First-principles data

When YZrCu2Ge2 (space group P-6m2) is calculated with r2SCAN (remark: without LO-TO splitting), the highest zone-center phonon frequency is 259 cm-1.
We ran PBEsol on CaYPt4In2 (space group No. 187) (remark: without LO-TO splitting) and found that its highest zone-center phonon frequency is 222 cm-1.
We ran HSE06 on MgCuAl (space group No. 107) (remark: without LO-TO splitting) and found that its highest zone-center phonon frequency is 268 cm-1.
We ran PET-OMat-S (machine-learned potential) on NaSbSe2 (space group No. 166) ((11-20) in-plane biaxial strain of +1.5%) (remark: without LO-TO splitting) and found that its highest zone-center phonon frequency is 179 cm-1.
We ran SevenNet-0 (machine-learned potential) on Ag3H2F (space group No. 139) (remark: without LO-TO splitting) and found that its highest zone-center phonon frequency is 1422 cm-1.
We ran r2SCAN on ReNi8 (space group No. 139) (remark: without LO-TO splitting) and found that its highest zone-center phonon frequency is 299 cm-1.
We ran HISS on ordered Ta0.5Nb0.5Al3 (space group No. 123) (at the lattice parameters of TaNbW6) (remark: without LO-TO splitting) and found that its highest zone-center phonon frequency is 283 cm-1.
When CsCl-type LaZn (space group Pm-3m) is calculated with PBEsol+SOC (remark: without LO-TO splitting), the highest zone-center phonon frequency is 122 cm-1.
We ran PET-OMat-S (machine-learned potential) on ordered In0.2Al0.8P0.8Sb0.2 (space group No. 160) (remark: without LO-TO splitting) and found that its highest zone-center phonon frequency is 439 cm-1.
We ran PET-OMAD-S+D3(BJ) (machine-learned potential) on ordered In0.4Ga0.4Al0.2Sb (space group No. 44) (remark: without LO-TO splitting) and found that its highest zone-center phonon frequency is 324 cm-1.
When HfTa5C6 (space group No. 164) is calculated with PET-OMat-S (machine-learned potential) (remark: without LO-TO splitting), the highest zone-center phonon frequency is 675 cm-1.
We ran r2SCAN on Ag3PS4 (silver thiophosphate) (space group No. 215) (remark: without LO-TO splitting) and found that its highest zone-center phonon frequency is 479 cm-1.
When Hg2Zn4S5Se (space group No. 160) ((0001) in-plane biaxial strain of +1%) is calculated with PBEsol (remark: without LO-TO splitting), the highest zone-center phonon frequency is 328 cm-1.
When SBr (space group No. 41) (under 4 GPa) is calculated with LDA (remark: doubtful: it relaxed to a cell whose proportions differ from the given one's by over 8%; without LO-TO splitting), the highest zone-center phonon frequency is 544 cm-1.
When wurtzite-stannite MgCu2SiS4 ((010)-plane biaxial strain: -3.6%, cell clamped out of plane) is calculated with r2SCAN (remark: without LO-TO splitting), the highest zone-center phonon frequency is 558 cm-1.
We ran PBEsol on Al3NPAs (space group No. 156) (under 8 GPa) (remark: without LO-TO splitting) and found that its highest zone-center phonon frequency is 706 cm-1.